DFT results

We ran GGA-PBEsol on TiGa$_2$Al$_3$ in P-4m2 and found that its volume per atom is 16.4 A^3/atom.
When LaYBi2 in R-3m is calculated with r2SCAN meta-GGA, the volume per atom is 34.2 A^3/atom.
When SiGe in P2$_1$/m is calculated with GGA-PBEsol, the volume per atom is 21.3 A^3/atom.
When NbCuSn in Pnma is calculated with r2SCAN meta-GGA, the volume per atom is 17.1 A^3/atom.
We ran GGA-PBEsol on Fe$_2$Pt$_3$Al in Cmmm and found that its volume per atom is 13.7 A^3/atom.
We ran MACE-MPA-0+D3(BJ) (machine-learned potential) on CdZn4Se4Te in Imm2 and found that its volume per atom is 25.0 A^3/atom.
When Ge4Te3Se in Pm-3m is calculated with r2SCAN+rVV10, the volume per atom is 25.2 A^3/atom.
We ran GGA-PBEsol on Fr$_8$Hg$_2$AsP$_3$ in Pm (remark: doubtful: it relaxed to a cell whose proportions differ from the given one's by over 8%) and found that its volume per atom is 45.4 A^3/atom.
We ran PET-OMat-S (machine-learned potential) on SrPb4Se5 in Immm and found that its volume per atom is 30.3 A^3/atom.
When RbPtF6 in R-3m is calculated with GGA-PBEsol, the volume per atom is 16.4 A^3/atom.
When InS$_2$ in C2/m is calculated with r2SCAN+D3(BJ), the volume per atom is 22.7 A^3/atom.
When NbRh3In2 in P4/mmm is calculated with HSE12s, the volume per atom is 15.9 A^3/atom.
When Ti$_2$Nb$_2$MoNi in P4mm is calculated with HSE06 hybrid DFT, the volume per atom is 15.7 A^3/atom.
We ran HSE06 hybrid DFT on Rb2VCl3F in Immm (remark: not the ground state) and found that its volume per atom is 25.7 A^3/atom.
We ran r2SCAN+D3(BJ) on Cu$_2$STe in P4mm and found that its volume per atom is 19.1 A^3/atom.
When MgHfCd$_2$ in P4/mmm is calculated with GAM, the volume per atom is 21.7 A^3/atom.
We ran GGA-PBEsol on Hf$_4$BiAsP$_2$ in P-6m2 and found that its volume per atom is 19.5 A^3/atom.
When Hf$_2$NbSnS$_8$ in P2/m is calculated with r2SCAN+D3(BJ), the volume per atom is 21.8 A^3/atom.
We ran r2SCAN+rVV10 on CdSn2S3 in I4/mmm and found that its volume per atom is 23.2 A^3/atom.
When Au$_3$Cu$_4$ in Fmmm is calculated with EAM (force field), the volume per atom is 14.2 A^3/atom.
When Sc$_6$As$_2$SeS in Pm is calculated with r2SCAN meta-GGA, the volume per atom is 21.1 A^3/atom.
When Ta$_3$Nb$_3$Ga$_2$N$_2$ in Cm is calculated with PET-OMat-S (machine-learned potential), the volume per atom is 14.8 A^3/atom.
We ran r2SCAN meta-GGA on WRh$_2$Cu in I4/mmm and found that its volume per atom is 13.6 A^3/atom.
When Ag$_8$Au$_2$Sn$_2$Bi$_3$Sb in Fmm2 is calculated with PET-MAD-S 1.6 (machine-learned potential), the volume per atom is 21.6 A^3/atom.
We ran r2SCAN+D3(BJ)-ATM on InAl$_3$BAs$_5$ in R3m and found that its volume per atom is 21.9 A^3/atom.
When Sr$_2$Ca$_4$SeTe$_5$ in C2/m is calculated with GGA-PBEsol, the volume per atom is 31.8 A^3/atom.
When V$_4$AuAlB$_2$ in Amm2 is calculated with r2SCAN+D3(BJ), the volume per atom is 12.4 A^3/atom.
We ran GGA-PBEsol on Pt$_3$PdCo$_2$Si$_6$ in Pmm2 and found that its volume per atom is 13.2 A^3/atom.
We ran r2SCAN+D3(BJ) on HfZrS$_3$Te in Pm and found that its volume per atom is 25.0 A^3/atom.
When Hf$_2$S$_3$Se in Pm is calculated with HSE06+D3, the volume per atom is 23.5 A^3/atom.
We ran PET-OMat-S (machine-learned potential) on La$_2$LuNiAl$_3$Ge$_2$ in Amm2 and found that its volume per atom is 21.1 A^3/atom.
When TaAu$_4$ in I4/m is calculated with r2SCAN meta-GGA, the volume per atom is 17.3 A^3/atom.